Calculated properties

formula; symmetry; system; functional; remark; result
hydroxylated α-cristobalite SiO2(101) with 4.9 single silanols per nm²; -; "etch step (*CH2)2(*O)SiF + H2O(g) → (*CH2)(*O)SiF(OH) + *CH3 (H2O breaking the Si-C back bond; CH2 in place of two of the site's O neighbours), cell area 1.63 nm²"; ωB97M-V//r2SCAN+rVV10; r2SCAN+rVV10 missed its lab check on barriers; "Ea from the adsorbed state 2.30 eV; relative energy of the transition state, with the separated reactants as zero 1.74 eV; energy barrier for the back reaction 2.30 eV"
InGaZnO4; P2/m; Si on Ga's site next to interstitial F, Ga and Zn ordered in rows, charge +1, spin 1/2, about C1 symmetry, nucleus: Zn with 5 O at 1.95 to 2.17 Å, 2.0 Å from the atom with the most spin; HSE06; a lower, rearranged state exists; "zinc-67 nuclear quadrupole coupling constant (NQCC) -22.9 MHz; η_EFG 0.66; integrated spin magnetization in the atom's Voronoi volume -0.004 electrons; Ns↑ − Ns↓ in the atom's PAW sphere -0.006 electrons; PAW-sphere p spin population of the atom -0.006 electrons; Nd↑ − Nd↓ in the atom's PAW sphere 0.007 electrons"